{"compound": "elemental silicon", "system": "Ti_i", "method": "r²SCAN with HSE06 band edges", "remark": "a lower state may be missing", "lowest stable charge [e]": 0.00}
{"compound": "a free-standing (0001) film of 3 cation layers cut from wurtzite (P63mc) AlN", "system": "2×2 cell, with 3 × (F⁻ added on the positive face and H⁺ added on the negative face) per 33 Å² cell", "method": "PBEsol on r²SCAN+rVV10 geometries", "remark": "not checked against measurements; rough, as the bare film leaves this phase", "energy change from the bare film (per pair of charges put on the faces, taking up HF, negative if favorable) [eV]": -2.629}
{"compound": "amorphous SiO2 with 4.1×10¹⁴ OH/cm²", "system": "reaction O-H* + MoCl5 → O-MoCl4* + HCl at a full inhibitor layer of (3-aminopropyl)triethoxysilane (bound by APTES + H* → SiC7H18NO2* + C2H6O; 1.4 per nm²), less one molecule per cell,, 1.45 nm² surface unit cell", "method": "rev-vdW-DF2//r²SCAN+rVV10", "remark": "not checked against measurements; one patch of a glass that a learned potential made; the slab has a lower form", "reaction energy (from the separated reactants to the adsorbed products) [eV]": -0.53}
{"compound": "gas-phase reaction Zn(OMe)2 + H2O → Zn(OH)(OMe) + MeOH", "method": "transition-state theory on ωB97M(2)//PBE0-D3(BJ)", "remark": "not checked against measurements; the saddle lies below the separated products; the reactants first form a complex; the barrier from the reactants' complex may be much higher", "log10 of the rate per molecule in s⁻¹ under 100 Pa of the co-reactant (200 °C)": 4.5, "log10 of the rate per molecule in s⁻¹ under 100 Pa of the co-reactant (300 °C)": 4.2, "log10 of the rate per molecule in s⁻¹ under 100 Pa of the co-reactant (400 °C)": 4.0}
{"compound": "the reaction RhCl(CO)2* → Rh(CO)2* + Cl* on Rh(111)", "method": "harmonic transition-state theory on RPBE//rev-vdW-DF2", "log10 of the forward rate constant in s⁻¹ (200 °C)": 10.5, "log10 of the forward rate constant in s⁻¹ (300 °C)": 10.9, "log10 of the forward rate constant in s⁻¹ (400 °C)": 11.1, "log10 of the backward rate constant in s⁻¹ (300 °C, per site at unit coverages)": 10.7, "log10 of the reaction probability per collision from the gas (300 °C)": 0.0}
{"compound": "a vacancy of Se beside a vacancy of Se in the same plane in free-standing monolayer 1T-SnSe2", "method": "rev-vdW-DF2", "most stable charge with Fermi level in mid gap [e]": 1}
{"compound": "benzaldehyde adsorbed on bare α-MoO3(010)", "system": "coverage 0.77 per nm², intact", "method": "r²SCAN+rVV10", "net Bader charge on the adsorbate [e]": 0.04, "vacuum level shift on adsorption [eV]": -1.09}
{"compound": "otherwise uncovered Si(001)-2×1 surface, one Ge atom buried just below the reacting site", "system": "reaction SiH2Cl* → SiHCl* + H* (decomposition of an adsorbed fragment; the group's H moves to a surface Si atom that is three or more bonds from its site, and its Si atom bonds to a surface Si atom that is two bonds from its site) at the two atoms of one dimer (Si-SiH2Cl and Si-Cl), surface cell area 2.36 nm²", "method": "r²SCAN+rVV10", "remark": "a bare dimer is flat rather than buckled in some state; its electronic state is in doubt", "zero-point correction to the activation barrier [eV]": -0.10}